Computed values

Formula  Space group  Case  Functional  Remark  Maximum zone-center phonon frequency (no LO-TO splitting) [cm⁻¹]
trigonal silver fulminate (AgNCO)  -  at 12 GPa  DFT (r2SCAN)  without LO-TO splitting  2239
tetragonal Au1 Bi1 Sr1  I4$_1$md, tetragonal  -  DFT-PBEsol  without LO-TO splitting  139
trigonal Hg1 Mg3 Pb2 S6  P3m1, trigonal  lattice fixed to that of Mg$_3$Cd$_2$HgS$_6$  DFT (r2SCAN)  without LO-TO splitting  412
monoclinic Hf1 O4 Sn1  P2$_1$/c, monoclinic  -  DFT (r2SCAN)  without LO-TO splitting  779
monoclinic Ga1 In1 O8 P2  C2, monoclinic  -  hybrid DFT (HSE06)  without LO-TO splitting  1195
hexagonal Ge1 Ru1 Zn2  P6$_3$/mmc, hexagonal  -  SevenNet-l3i5 (machine-learned potential)  doubtful: it relaxed to a cell whose proportions differ from the given one's by over 8%; without LO-TO splitting  218
TaV$_2$ Laves phase  Fd-3m, cubic  -  DFT-PBEsol  without LO-TO splitting  377
tetragonal Al4 As3 In1 N2  I-4m2, tetragonal  -  DFT-PBEsol  without LO-TO splitting  518
orthorhombic Hf1 N2 V1  Pmmn, orthorhombic  -  DFT-PBEsol  not the ground state; doubtful; without LO-TO splitting  617
cubic Co1 Ga1 Sn1  F-43m, cubic  -  PET-OMAD-S (machine-learned potential)  without LO-TO splitting  210
tetragonal Al5 Ir1 Ni2 Ru2  P4mm, tetragonal  -  DFT-PBEsol  without LO-TO splitting  414
tetragonal Ru3 Sc2 Ta1  P4/mmm, tetragonal  -  PET-MAD-S 1.6 (machine-learned potential)  without LO-TO splitting  293